Calculated properties

crystal  symmetry  method  remark  formation energy [eV/atom]
Fe₂Ti₃O₈  C2/m  DFT (r2SCAN)  -  -2.7
carbon disulfide (CS₂)  Pbcn  r2SCAN+rVV10  doubtful: it includes the strain energy of another functional's geometry  0.2
TaNiTe₅  Cmcm  DFT (LDA)  -  -0.2
YGaB2O6  R-3  SevenNet-0 (machine-learned potential)  -  -2.7